Calculated properties

Calculations on tetragonal YGdNa₂O₄ [I4̄m2] with DFT-r2SCAN yield a ΔHf of -3.0 eV atom⁻¹.

Calculations on Mg2Zr [I4/mmm] with DFT-r2SCAN yield a ΔHf of 0.0 eV atom⁻¹.